First-principles data

crystal  system  theory  remark  result
non-crystalline SiO<sub>2</sub> carrying 4.1 OH per nm² of surface  C atom (in a molecule with no bond to the surface; bonded to 3 H and Si; one of 3 alike) of intact adsorbed SiMe3F, coverage 0.69 per nm²  PBEsol ΔSCF on r2SCAN+rVV10 geometries  not checked against measurements; one small patch, and a learned potential made the glass; the surface is metastable, as it has a lower form  core-level C 1s binding-energy shift (relative to C bonded to 3 H and Si in gaseous SiMe3F) -0.86 eV
bare alpha-Al<sub>2</sub>O<sub>3</sub> (1-102)  C atom (in C2H3O2; bonded to 3 H and C) of reacted acetic acid (split into C2H3O2 (on Al) and H (on O)), coverage 0.82 per nm²  r2SCAN ΔSCF on r2SCAN+rVV10 geometries  not checked against measurements; other products may be lower  chemical shift ΔE<sub>b</sub> of the carbon 1s binding energy relative to carbon bonded to 3 hydrogen atoms and to carbon in AcOH vapour -0.72 eV; initial-state C 1s CLS vs. C with 3 H and one C as nearest neighbors in AcOH vapor 0.22 eV; ΔBE_final-state(C 1s) vs. C bonded to 3 H and C in AcOH(g) -0.94 eV
H/Ru(0001) (1 ML, fcc hollow)  C atom (in CH4, which has no bond to the surface; bonded to 4 H) of reacted AlMe2(OiPr) (split into C4H10AlO (on Ru) and CH4 (with H from the slab, with no bond to the surface)), coverage 0.99 per nm²  RPBE ΔSCF on r2SCAN+rVV10 geometries  not checked against measurements; other products may be lower; the hole is probably overscreened in this small cell  C 1s CLS (reference: C bonded to 3 H and Al in gas-phase Al(CH3)2(OiPr), work function φ of the adsorbate-free surface added) -0.06 eV
clean (-111) face of HfO<sub>2</sub> in the monoclinic phase  C atom (bonded to 3 H and Al; C-Al 1.96 Å) of intact adsorbed AlMe3, coverage 0.76 per nm²  HSE06 ΔSCF on r2SCAN+rVV10 geometries  not checked against measurements  C 1s core-level shift with respect to C bound to 3 H and Al in gaseous TMA -1.45 eV